Simulation summary

| formula | space group | functional | signed inversion gap at the r2SCAN level (positive if normal, negative if inverted) [eV] |
|---|---|---|---|
| orthorhombic K2HgSn | Cmcm | r2SCAN with spin-orbit coupling | 0.37 |
| Li2BaGe | Pmmn | r2SCAN with spin-orbit coupling | 0.69 |
| tetragonal KCdAs | P4/nmm | r2SCAN with spin-orbit coupling | 0.58 |
| orthorhombic SrMgSn | Pnma | r2SCAN with spin-orbit coupling | 1.09 |
| Li2CaPb | Fm-3m | r2SCAN with spin-orbit coupling | -0.41 |
| trigonal indium monotelluride | P-3m1 | r2SCAN with spin-orbit coupling | 0.47 |
| tetragonal lead diselenide | I4/mcm | r2SCAN with spin-orbit coupling | 0.94 |
| monoclinic Sb2Te | C2/c | r2SCAN with spin-orbit coupling | -0.74 |
| NaCl-type barium oxide | - | r2SCAN with spin-orbit coupling | 2.29 |
| Li2HgSn | F-43m | r2SCAN with spin-orbit coupling | -1.03 |
| hexagonal Rb3Bi | - | r2SCAN with spin-orbit coupling | -0.02 |
| rhombohedral SrTl2P2 | R-3m | r2SCAN with spin-orbit coupling | -0.60 |
| rhombohedral AgIn2AsSe2 | R3m | r2SCAN with spin-orbit coupling | -0.20 |
| WI4F2 | C2/m | r2SCAN with spin-orbit coupling | -0.07 |
| rhombohedral SrPb2As2 | R-3m | r2SCAN with spin-orbit coupling | -0.27 |
| trigonal BaInGeH | P3m1 | r2SCAN with spin-orbit coupling | 0.53 |